Simulation summary

Formula & Space group & System & Method & Result \\
\hline
V0.75Nb0.25As2 & C2/m, monoclinic & chemically disordered alloy & r2SCAN & mixing enthalpy 14.9 meV/atom; regular solution parameter Ω 0.238 eV per shared site; crystal density 7.05 g cm⁻³; deviation from Vegard's law, (V − V_Vegard)/V_Vegard 0.3 % \\
Sc(NH3)Br3(011) surface & P-1, triclinic & terminated by 2 H over Br & r2SCAN+rVV10 & γ_surf 0.18 J m⁻² \\